According to r2SCAN+U, Al13Cr6Li9O30 in #10 has a ΔE_f of -2.80 eV per atom.

According to DFT-r2SCAN, Ca2LaSe in #129 (remark: the magnetic order is undecided) has a net magnetic moment μ of 0.00 μ_B/atom.

According to r2SCAN+rVV10, BiSc3Te6 in #160 has a cell volume per atom of 31.3 A^3/atom.

At the r2SCAN+U level, Be2Cu3O5 in #131 shows a computed band gap E_g of 1.00 eV.

At the r2SCAN+rVV10 level, PdH in F-43m shows a G-modulus of 26 GPa and a Young's modulus E of 75 GPa.

According to r2SCAN+U, Nb2O5V in #36 has a net magnetic moment μ of 0.00 μ_B/atom.

At the DFT-r2SCAN level, the (11-23) facet of BRu3 in #167 shows a surface energy per unit area of 1.91 J/m².

At the DFT-r2SCAN level, Ca2Pd2Te in R-3m shows a G-modulus of 25 GPa and a Young's modulus E of 65 GPa.

According to r2SCAN0, NaLi2Ti3H3F18 in P1 has a ΔE_f of -3.19 eV per atom.

According to DFT-r2SCAN, Cu3InO3 in #194 has a ΔE_f of -0.80 eV per atom.

According to r2SCAN+DMFT at 600 K with a fixed double counting, CCr2Si2Th in #123 (double counting: fixed, bands: r2scan, kelvin: 600) has a magnetic-ion PDOS normalized to the total DOS at the poorer DMFT gap edge (0 when the gap is absent or determined by a wide band) of 0.00 %.

According to r2SCAN+rVV10, GaNiTe2 in #187 (remark: the magnetic order is undecided) has a net magnetic moment μ of 0.10 μ_B/atom.